DFT results

Compound & Space group & System & Method & Remark & net magnetic moment of the simulation cell (spin only) [Bohr magnetons] & Largest on-site spin moment [Bohr magnetons] \\
\hline
Ba3Sc2WO9 & P-3m1 & neutral O vacancy (next to 2 Sc), 30-atom cell & GGA-PBEsol & doubtful: the moment doesn't fit the electron count, so bands are partly filled on this k-mesh & 1.063 & 0.054 \\